Computed values

bare Si(100), with buckled dimers (p(2×2)), surface Si atom (bonded to 3 Si, and to Si of the adsorbate; 0.2 Å below the adsorbate-free surface's top heavy atom) beside the adsorbed product of the step SiMe3Cl → SiMe3* + Cl*, coverage 0.85 per nm² by r2SCAN+rVV10 (remark: the product may have lower forms) -> d_min(Si–Si) 2.36 angstrom, largest bonded Si–Si distance 2.41 angstrom, length of the Si–Si bond to the adsorbate 2.35 angstrom